Simulation summary

Compound & Case & Method & Remark & IR intensity per cell from the dynamic dipole normal to the surface [km/mol] \\
\hline
H-terminated Si(100)-(2×1) (one H per dimer atom) & band of the skeletal bend at CH bonded to two C and Hf (mixed with the skeletal bend at Hf bonded to five C, two N and Si; bend of CH bonded to two C and Hf; 2 modes per cell) at the reacting site after the step Si-H* + HfCp(NMe2)3 → Si-Hf(C5H5)(NMe2)2* + HNMe2, 1.2 nm² supercell & DFT-PBEsol & not checked against measurements; the product may have lower forms & 0.0 \\